{"formula": "one Pd atom on substrate-free graphene with a V6 hole (one C6 ring removed) and one F attached to each of its 6 rim atoms", "case": "where it lands", "xc": "r2SCAN+rVV10", "Bader charge of Pd [e]": 0.26, "Hirshfeld moment of Pd [μB]": 0.00, "net spin moment [μB]": 0, "shortest Pd-C distance [Å]": 2.04}
{"formula": "triclinic HZO", "sg": "P1̄", "case": "Sb dopant on a Zr site (Sb(Zr)), an ordered alloy, with the pure elements as reservoirs", "xc": "r2SCAN with HSE06 band edges", "remark": "not checked against measurements", "formation energy with Fermi level in mid gap [eV]": 7.38, "most stable charge with Fermi level in mid gap [e]": 1}